Relaxed structures from a DFT study of In on Al's site near the interface of Al2O3 on As-terminated In0.5Ga0.5As(001)

They can include metastable forms and reference structures, such as a clean host or a free molecule. Learned potentials proposed many of the starting structures, and made any amorphous part.

A periodic cell (Al115As112Ga48H8In49O162, charge -2), relaxed in HSE06:
494
Lattice="11.849 11.7451 0 -11.849 11.7451 0 -0.5169 -0.4714 31.2563" pbc="T T T"
As 4.199 4.756 0.165
As -10.878 12.516 0.235
As 0.933 12.469 0.239
As 7.961 13.781 0.241
As -3.869 13.909 0.175
As 4.192 16.47 0.22
As -3.72 19.506 0.249
As -3.727 7.73 0.294
As -1.201 16.575 0.319
As 0.673 18.245 0.318
As -1.206 4.818 0.388
H 5.286 5.798 0.38
As 0.653 6.491 0.448
H 5.289 17.501 0.438
As 3.466 9.357 0.637
As -2.244 9.69 0.649
As 9.63 9.691 0.646
As -8.351 9.394 0.671
In 5.796 8.726 1.536
In -0.051 14.523 1.527
In -0.044 2.763 1.574
In -6.043 8.721 1.581
Ga -9.17 11.504 1.637
Ga 2.663 11.479 1.618
In -6.092 14.706 1.609
Ga -3.311 11.779 1.704
In 5.734 14.689 1.664
Ga 2.631 5.73 1.848
Ga 8.54 11.732 1.753
Ga 2.584 17.493 1.82
Ga -2.81 17.656 1.831
In -0.091 20.296 1.804
Ga -2.836 5.92 1.872
In -0.143 8.591 1.864
As -7.7 13.094 3
As 4.127 13.063 3.009
As -4.462 4.393 3.117
As 10.091 13.128 3.115
As -1.763 13.155 3.086
As -4.462 16.16 3.092
As 4.187 7.196 3.16
As -4.581 10.199 3.195
As 7.247 10.167 3.203
As 4.168 18.93 3.156
As 1.436 4.133 3.275
As 1.39 10.12 3.292
As 1.415 15.88 3.253
As 1.382 21.863 3.275
As -1.697 7.285 3.51
As -1.688 19.042 3.466
In -0.273 11.615 4.637
In -6.189 11.672 4.627
In 5.652 11.659 4.636
Ga -3.165 14.58 4.574
Ga 8.69 14.562 4.592
In 5.714 5.716 4.667
Ga 2.799 8.628 4.674
Ga 8.659 8.737 4.75
In 11.587 11.595 4.654
Ga -8.99 14.479 4.67
Ga 2.836 14.48 4.655
In -0.136 17.389 4.742
In 5.698 17.458 4.665
Ga 2.797 20.38 4.661
In -0.122 5.639 4.763
Ga -3.198 8.755 4.758
As -4.577 7.217 6.139
As 4.121 10.15 6.136
As -7.725 10.157 6.122
As -10.428 13.025 6.103
As 1.408 13.031 6.101
As -4.532 13.103 6.077
As 7.312 13.089 6.085
As -1.822 15.981 6.147
As -4.565 18.958 6.146
As -1.819 4.229 6.155
As 4.177 4.213 6.16
As 1.446 7.173 6.173
As -1.81 10.189 6.193
As 10.036 10.172 6.197
As 4.162 15.949 6.15
As 1.441 18.916 6.156
In -0.177 2.756 7.581
Ga -3.189 5.745 7.599
Ga 2.788 5.691 7.613
In -6.144 8.693 7.621
In -0.196 8.654 7.605
In 5.711 8.687 7.628
Ga -9.094 11.578 7.624
Ga 2.745 11.581 7.623
Ga 8.66 11.638 7.613
Ga -3.186 11.653 7.609
In -6.091 14.511 7.643
In -0.184 14.511 7.58
In 5.745 14.509 7.636
Ga 2.779 17.435 7.603
Ga -3.182 17.487 7.608
In -0.192 20.387 7.606
As 1.392 4.244 9.062
As -4.543 4.277 9.09
As -1.823 7.206 9.075
As 4.13 7.173 9.07
As -10.457 10.109 9.093
As 1.387 10.116 9.099
As -4.533 10.164 9.074
As 7.314 10.157 9.086
As -7.712 13.043 9.095
As 4.127 13.046 9.095
As -1.791 13.076 9.069
As 10.057 13.067 9.064
As -4.531 16.021 9.101
As 1.387 15.993 9.062
As -1.812 18.941 9.086
As 4.124 18.916 9.056
Ga -3.155 2.795 10.521
Ga 2.758 2.782 10.538
In -0.25 5.688 10.521
Ga 2.75 8.605 10.547
In 11.636 11.589 10.549
Ga 2.753 14.536 10.543
Ga -3.138 14.55 10.539
In -0.241 17.428 10.546
Ga 2.751 20.342 10.543
In 5.686 5.718 10.579
Ga -3.181 8.698 10.568
Ga 8.676 8.687 10.569
In -6.105 11.596 10.593
In -0.215 11.598 10.557
In 5.729 11.595 10.59
In 5.683 17.472 10.573
As 1.358 1.36 11.994
As -1.808 4.206 12.025
As 1.333 7.14 11.99
As -4.579 7.219 12.016
As -7.677 10.034 11.975
As 4.156 10.048 11.987
As 10.056 10.148 12.047
As -4.501 13.122 12.021
As 1.354 13.114 12.005
As 7.339 13.114 12.018
As -4.561 18.941 12.015
As 1.346 18.888 12.004
As 4.111 4.216 12.055
As -1.799 10.157 12.051
As -1.783 15.941 12.061
As 4.107 15.978 12.051
Ga -9.066 11.561 13.298
Ga 2.766 11.577 13.323
Ga -3.231 5.688 13.413
Ga -3.21 17.43 13.438
Ga 2.635 5.632 13.474
In -0.222 8.624 13.495
Ga -3.11 11.716 13.52
Ga 8.721 11.686 13.508
In 5.759 14.554 13.542
Ga 2.657 17.396 13.504
In -0.215 20.371 13.505
In -0.23 2.77 13.577
In -6.126 8.644 13.61
In 5.73 8.631 13.573
In -0.191 14.521 13.635
In -6.077 14.55 13.561
As -10.45 10.232 14.79
As 1.386 10.215 14.805
As -7.719 12.951 14.797
As 4.128 12.969 14.808
As -1.909 7.118 14.869
As 3.968 7.117 14.88
As 7.373 10.216 14.917
As -4.484 10.273 14.921
As -1.883 18.858 14.886
As 3.977 18.873 14.937
As -4.594 4.393 15.045
As -1.777 1.339 15.138
As 1.317 4.217 15.116
As -4.54 16.094 15.07
As -1.752 13.079 15.178
As 1.373 15.979 15.155
Ga 8.76 8.728 16.346
Ga -3.108 8.754 16.31
Ga 2.815 8.832 16.262
Ga -9.048 8.865 16.293
In 5.58 11.484 16.392
Ga -9.173 14.196 16.356
Ga 2.767 14.248 16.435
Ga -3.238 2.904 16.488
In -0.388 5.744 16.505
In 5.462 5.68 16.461
In -6.224 11.574 16.454
In -0.341 17.509 16.533
In -11.986 11.492 16.563
In -0.11 11.488 16.609
Ga -3.139 14.675 16.591
In 5.476 17.466 16.571
As 0.701 7.944 17.478
As -5.306 7.964 17.529
As 0.7 19.742 17.502
As 6.55 7.866 17.606
H 8.387 12.037 17.737
As -7.446 15.252 17.703
As 4.629 9.525 17.844
H -3.446 12.087 17.84
As -9.787 12.276 17.773
As 2.108 12.272 17.771
As 7.265 13.055 17.797
As 4.542 15.277 17.767
As -1.237 9.436 17.898
As -7.206 9.58 17.864
As -4.548 13.129 17.897
As -1.236 21.24 17.895
As -1.978 4.48 18.239
As -1.877 16.261 18.268
H 1.034 7.678 18.931
H 1.01 19.475 18.956
Al 2.764 3.897 19.392
Al 3.004 15.738 19.47
O 1.159 4.599 19.712
O 9.536 11.517 19.744
In -6.273 17.072 19.74
O -2.178 11.487 19.78
O 1.418 16.46 19.811
Al -0.337 3.668 19.873
O -4.996 5.916 19.854
Al -4.939 7.868 19.934
Al -0.149 15.523 19.913
O -0.072 1.901 19.951
Al -3.252 5.707 20.009
O 0.034 13.729 19.984
Al 6.538 7.989 20.085
Al -10.315 12.793 20.081
Al 1.588 12.799 20.07
Al -2.841 17.79 20.131
O -4.899 9.651 20.18
O 6.899 9.708 20.196
Al 7.445 13.45 20.235
O -1.708 19.062 20.164
O -7.286 12.111 20.346
O 4.594 12.144 20.261
O 3.499 5.1 20.435
O -3.091 7.483 20.418
Al -4.338 13.541 20.392
Al -1.496 1.021 20.541
Al -3.483 10.681 20.524
Al -1.394 12.797 20.525
O -2.63 14.086 20.537
O -2.75 2.323 20.562
Al 8.346 10.646 20.596
O -9.157 14.2 20.618
O 2.765 14.236 20.585
O 3.838 16.934 20.587
Al -6.169 10.867 20.704
Al 5.633 10.882 20.749
Al 4.502 13.741 20.749
O -5.795 14.543 20.734
O 6.11 14.546 20.743
O 5.05 7.691 20.849
Al -7.396 13.724 20.785
Al -6.374 5.778 20.929
Al 1.98 5.828 20.995
O -4.667 11.914 21.024
O -4.173 18.748 20.972
O 7.16 11.915 21.098
Al 2.166 17.61 21.122
O -6.359 7.544 21.16
O 1.155 11.609 21.268
O -10.625 11.664 21.344
O 2.424 7.505 21.418
O -3.043 16.676 21.527
O 2.711 19.281 21.491
O -0.772 3.788 21.631
O -3.128 4.95 21.638
O 0.197 6.38 21.629
Al -1.684 19.949 21.62
Al -2.024 8.236 21.682
O -0.619 15.634 21.657
O 9.262 9.797 21.842
O 0.504 18.174 21.761
O -0.347 8.906 21.876
O -2.731 9.866 21.898
O -0.103 20.73 21.937
Al 3.941 8.341 21.967
Al -2.472 15.114 22.025
Al -2.553 3.299 22.062
Al -7.663 8.356 22.094
O -7.061 10.06 22.073
O 4.646 10.11 22.05
O -1.326 0.723 22.298
O -1.302 12.489 22.305
O -5.617 5.131 22.445
Al 0.973 7.809 22.444
Al 0.65 10.396 22.368
O 1.864 4.788 22.501
Al -11.062 10.455 22.454
O -4.056 14.26 22.532
O -7.467 14.447 22.508
O 4.402 14.389 22.502
Al -5.663 15.15 22.455
Al 6.163 15.067 22.505
Al 1.194 19.642 22.5
Al 0.084 4.971 22.64
O 2.058 16.507 22.563
Al -3.937 17.86 22.611
Al 2.691 3.278 22.743
O 7.771 14.288 22.707
Al 0.256 16.752 22.725
Al 2.745 14.952 22.846
O -5.437 16.835 22.839
O -2.387 18.928 22.939
Al -3.939 5.892 22.959
O -2.611 7.175 23.014
O -9.767 9.447 23.11
O 1.904 9.37 23.052
Al -2.106 10.856 23.225
Al -0.427 1.845 23.34
O 1.251 2.437 23.315
Al 9.798 10.722 23.259
Al -0.421 13.623 23.355
O 1.272 14.161 23.358
Al -7.03 10.988 23.634
Al 4.76 10.984 23.61
O -1.779 2.955 23.719
O 4.052 7.757 23.692
O -5.956 12.48 23.725
O -1.738 14.768 23.687
O -7.718 7.755 23.803
O -0.432 10.728 23.833
O 5.896 12.489 23.795
O -0.365 22.511 23.872
O 8.494 11.675 23.989
O -3.375 11.783 23.995
Al 7.518 13.131 24.007
Al -4.379 13.254 23.972
O 1.169 7.27 24.141
O -8.299 12.269 24.145
O 7.146 7.191 24.203
O 3.537 12.28 24.162
O 1.235 19.157 24.235
O -0.468 5.151 24.342
O -4.769 7.041 24.291
O -5.645 14.81 24.326
O 6.058 14.934 24.344
O -3.382 16.778 24.346
O -3.555 4.846 24.415
O -5.694 10.021 24.43
O 6.115 9.997 24.352
Al -7.199 13.705 24.401
O -0.304 16.923 24.423
O 9.122 9.385 24.509
O -2.799 9.458 24.548
Al 4.66 13.682 24.49
O 3.224 3.354 24.602
Al -3.065 7.741 24.646
Al 2.564 8.54 24.567
Al -2.929 19.364 24.557
Al 5.422 7.244 24.685
Al -9.216 8.62 24.654
O 3.247 15.039 24.67
Al -5.127 16.527 24.736
Al -1.926 4.257 24.919
Al -6.446 7.204 24.866
O -8.036 10.003 24.946
O 3.746 9.976 24.87
Al 7.73 10.333 24.902
Al -1.869 16.104 24.891
O -0.001 1.442 25.036
Al -4.115 10.494 24.988
O -0.031 13.158 25.039
Al -5.206 4.648 25.127
Al 1.548 2.449 25.197
O 5.111 5.546 25.175
Al 1.546 14.108 25.262
O 5.085 17.251 25.338
Al 0.811 5.992 25.357
Al -11.917 11.505 25.436
Al -0.128 11.464 25.401
Al 0.764 17.963 25.476
Al 3.029 11.441 25.704
Al -8.791 11.502 25.715
Al 3.66 4.686 25.758
O -3.891 13.442 25.756
O 7.94 13.391 25.79
O 2.492 5.932 25.944
Al 3.558 16.374 25.859
O -2.064 18.782 25.927
O -2.308 7.023 25.996
Al 5.325 9.844 25.97
O -10.442 10.768 25.993
O 1.352 10.759 25.964
O 2.441 17.672 26.033
Al -6.491 9.889 26.06
O 0.987 3.772 26.208
O -6.896 13.775 26.231
O 5.312 8.099 26.274
O 2.206 8.452 26.327
O 2.488 13.028 26.337
O -9.378 13.109 26.286
O 4.979 13.676 26.297
O 1.071 15.377 26.326
O -6.481 8.124 26.383
O -1.943 15.234 26.432
O 2.267 20.203 26.401
O -1.981 3.453 26.482
O -1.518 11.796 26.487
O 10.39 11.822 26.524
O -5.007 16.004 26.531
Al -2.294 1.674 26.613
O 7.151 10.199 26.555
O -4.71 10.305 26.634
Al -2.279 13.455 26.558
Al -5.251 14.25 26.572
Al 6.598 14.065 26.743
O 6.843 15.829 26.762
O 0.295 6.669 26.949
O 4.45 11.096 26.885
O -7.4 11.178 26.925
Al -1.24 7.561 27.234
O 0.325 18.462 27.213
O -0.701 9.259 27.286
O 3.519 3.913 27.408
Al 1.137 9.566 27.356
Al -1.467 19.492 27.386
O -0.636 21.067 27.361
Al 1.195 21.335 27.414
Al 2.168 6.997 27.461
Al -8.293 13.851 27.493
O 3.602 15.583 27.478
Al 3.554 13.763 27.564
Al 2.25 18.777 27.56
Al 1.161 3.71 27.954
Al 5.217 7.65 27.998
Al -1.215 10.849 27.995
Al 10.722 10.911 28.044
Al 1.158 15.365 28.05
Al -6.568 7.641 28.111
Al -5.061 16.681 28.142
O 3.862 6.565 28.232
Al 7.795 9.991 28.183
O -3.228 20.183 28.207
Al -2.116 3.699 28.337
Al -4.16 10.086 28.306
O -2.421 13.717 28.342
O -4.904 13.893 28.271
Al -2.121 15.501 28.264
O 3.906 18.288 28.31
O -2.425 1.916 28.394
Al -5.045 4.822 28.36
O -5.213 6.556 28.446
O 6.644 6.678 28.376
O 0.475 11.125 28.402
O -11.288 11.193 28.423
O 6.948 13.729 28.406
O -3.527 8.516 28.482
O 1.9 2.194 28.616
Al 4.801 11.179 28.64
O -0.457 15.91 28.635
O -0.453 4.138 28.662
O 1.728 5.332 28.69
O 1.786 8.447 28.666
O 9.11 11.097 28.726
O -2.783 11.168 28.727
Al -7.046 11.358 28.665
O 1.916 13.854 28.682
O -3.386 16.691 28.675
O 1.803 16.971 28.742
O 1.881 20.26 28.734
O -3.346 4.9 28.777
O -1.521 6.8 28.83
O -7.053 9.189 28.831
O 4.725 9.165 28.785
Al 3.673 4.928 28.931
O 4.512 13.043 28.921
O -7.348 13.198 28.884
O -1.554 18.522 28.89
O 6.623 11.107 28.972
O -5.272 11.297 29.016
Al 3.671 16.622 28.991
Al 0.004 17.617 29.011
Al -3.409 6.879 29.108
Al -3.824 12.661 29.105
O -6.37 15.955 29.099
Al -3.4 18.592 29.095
O 3.006 11.029 29.185
Al 8.03 12.514 29.199
O 5.493 15.813 29.249
Al -0.053 5.791 29.261
O -8.772 11.123 29.261
Al 1.584 12.182 29.369
Al -10.211 12.284 29.381
Al 3.077 9.272 29.58
Al -8.677 9.353 29.634
Al -6.086 14.226 29.574
Al 5.731 14.068 29.686
H -2.356 9.417 30.471
H 9.484 9.476 30.467
